crystal, case, method, remark, result
amorphous InGaZnO4 (cooled at 270 K/ps), "Ga atom (neighbours O at 1.84, 1.87 and 1.87 Å; nearest metal Zn at 3.16 Å; 1.81 Å from the defect) with the most spin in its sphere at an O vacancy (charge +1; the missing O was bonded to 1 In, 1 Ga and 2 Zn; nearest metals Ga at 1.8 Å, In at 2.1 Å, Zn at 2.3 Å, Zn at 2.5 Å and In at 3.6 Å)", LAK on r²SCAN geometries, a learned potential made the glass; this form is never the stable one in HSE06, s-channel spin population in the atom's projector augmented-wave sphere 0.073 electrons; p-orbital spin population in the atom's PAW sphere 0.075 electrons; local d spin magnetization in the PAW sphere 0.011 electrons
non-crystalline Ga-Zn oxide of metal composition Ga:Zn = 5:1, "Ga atom (neighbours O at 1.81, 1.84 and 1.86 Å; nearest metal Ga at 2.84 Å; 1.74 Å from the defect) with the most spin in its sphere at an O vacancy holding one H (charge 0; as H on metal; the missing O was bonded to 3 Ga; nearest metals Ga at 1.6 Å, Ga at 1.7 Å, Ga at 1.9 Å, Zn at 3.2 Å and Ga at 3.3 Å)", r2SCAN meta-GGA, a learned potential made the glass; this form is never the stable one in HSE06, s-channel spin population in the atom's projector augmented-wave sphere 0.084 electrons; p-orbital spin population in the atom's PAW sphere 0.094 electrons; local d spin magnetization in the PAW sphere 0.010 electrons
non-crystalline In-Ga oxide of metal composition In:Ga = 1:5, "Ga atom (neighbours O at 1.90, 1.92, 1.97, 1.99 and 2.03 Å; nearest metal Ga at 2.85 Å; 4.62 Å from the defect) at interstitial H (charge 0; as unbonded H; nearest metals Ga at 2.2 Å, Ga at 2.9 Å, Ga at 3.0 Å, Ga at 3.1 Å and Ga at 3.1 Å)", HSE06 on r²SCAN geometries, a learned potential made the glass; this form is never the stable one in HSE06, s-channel spin population in the atom's projector augmented-wave sphere 0.001 electrons; p-orbital spin population in the atom's PAW sphere 0.001 electrons; local d spin magnetization in the PAW sphere 0.000 electrons
non-crystalline In-Zn oxide of metal composition In:Zn = 1:3, "In atom (neighbours O at 2.11, 2.11, 2.13, 2.13 and 2.18 Å; nearest metal Zn at 3.00 Å; 3.53 Å from the defect) at interstitial H (charge 0; as H on metal; nearest metals Zn at 1.7 Å, Zn at 2.1 Å, Zn at 2.5 Å, Zn at 2.8 Å and Zn at 3.1 Å)", LAK on r²SCAN geometries, a learned potential made the glass; the structure isn't a minimum in HSE06; this form is never the stable one in HSE06, s-channel spin population in the atom's projector augmented-wave sphere -0.001 electrons; p-orbital spin population in the atom's PAW sphere -0.002 electrons; local d spin magnetization in the PAW sphere 0.001 electrons
amorphous In-Ga-Zn oxide (In:Ga:Zn = 5:1:6), "In atom (neighbours O at 2.05, 2.05 and 2.13 Å; nearest metal Zn at 3.32 Å; 1.98 Å from the defect) with the most spin in its sphere at an O vacancy (charge +1; the missing O was bonded to 2 In and 2 Zn; nearest metals In at 2.0 Å, Zn at 2.1 Å, In at 2.2 Å, Zn at 2.6 Å and Ga at 3.6 Å)", LAK on r²SCAN geometries, a learned potential made the glass; this form is never the stable one in HSE06, s-channel spin population in the atom's projector augmented-wave sphere 0.139 electrons; p-orbital spin population in the atom's PAW sphere 0.116 electrons; local d spin magnetization in the PAW sphere -0.007 electrons
amorphous phase of In-Ga-Zn-O with 4:1:1 cation stoichiometry, "In atom (neighbours O at 2.05, 2.11, 2.14, 2.23 and 2.26 Å; nearest metal In at 3.14 Å; 2.35 Å from the defect) at an O vacancy (charge +1; the missing O was bonded to 4 In; nearest metals In at 2.2 Å, In at 2.2 Å, In at 2.3 Å, In at 2.7 Å and In at 3.8 Å)", LAK on r²SCAN geometries, a learned potential made the glass; it may ionize in a larger cell; this form is never the stable one in HSE06, s-channel spin population in the atom's projector augmented-wave sphere 0.011 electrons; p-orbital spin population in the atom's PAW sphere 0.007 electrons; local d spin magnetization in the PAW sphere 0.005 electrons
amorphous In-Ga-Zn oxide (In:Ga:Zn = 5:1:3), "In atom (neighbours O at 2.14, 2.18, 2.18, 2.20 and 2.20 Å; nearest metal In at 3.26 Å; 4.83 Å from the defect) at an O vacancy (charge +1; the missing O was bonded to 2 In, 1 Ga and 1 Zn; nearest metals Ga at 2.1 Å, In at 2.2 Å, In at 2.5 Å, Zn at 2.5 Å and In at 3.5 Å)", LAK on r²SCAN geometries, a learned potential made the glass; the structure isn't a minimum in HSE06; it may ionize in a larger cell; this form is never the stable one in HSE06, s-channel spin population in the atom's projector augmented-wave sphere 0.004 electrons; p-orbital spin population in the atom's PAW sphere 0.001 electrons; local d spin magnetization in the PAW sphere 0.000 electrons
amorphous phase of In-Ga-Zn-O with 1:1:2 cation stoichiometry, "O atom (neighbours Ga at 1.83 Å (which has 3 O), Zn at 1.94 Å (4 O), Zn at 1.97 Å (4 O); 2.73 Å from the defect) at an O vacancy (charge +1; the missing O was bonded to 1 In, 1 Ga and 2 Zn; nearest metals Zn at 1.8 Å, Ga at 1.9 Å, In at 2.2 Å, Zn at 2.4 Å and In at 3.4 Å)", LAK on r²SCAN geometries, a learned potential made the glass; it may ionize in a larger cell; this form is never the stable one in HSE06, s-channel spin population in the atom's projector augmented-wave sphere 0.006 electrons; p-orbital spin population in the atom's PAW sphere 0.057 electrons
amorphous Ga-Zn oxide (Ga:Zn = 1:1), "O atom (neighbours Ga at 1.83 Å (which has 3 O), Ga at 2.01 Å (5 O), Ga at 2.01 Å (5 O); 2.84 Å from the defect) at an O vacancy (charge +1; the missing O was bonded to 1 Ga and 2 Zn; nearest metals Ga at 1.6 Å, Zn at 1.8 Å, Zn at 2.3 Å, Ga at 3.1 Å and Ga at 3.5 Å)", HSE06 on r²SCAN geometries, a learned potential made the glass; this form is never the stable one in HSE06, s-channel spin population in the atom's projector augmented-wave sphere 0.003 electrons; p-orbital spin population in the atom's PAW sphere 0.046 electrons
amorphous phase of In-Ga-Zn-O with 1:3:2 cation stoichiometry, "O atom (neighbours Ga at 1.85 Å (which has 4 O), Ga at 1.85 Å (3 O), Zn at 1.98 Å (4 O); 2.8 Å from the defect) at an O vacancy holding one H (charge 0; as H on metal; the missing O was bonded to 2 Ga and 1 Zn; nearest metals Ga at 1.7 Å, Zn at 2.0 Å, Ga at 2.8 Å, Ga at 3.3 Å and Ga at 3.3 Å)", r2SCAN meta-GGA, a learned potential made the glass; it may ionize in a larger cell; this form is never the stable one in HSE06, s-channel spin population in the atom's projector augmented-wave sphere 0.009 electrons; p-orbital spin population in the atom's PAW sphere 0.060 electrons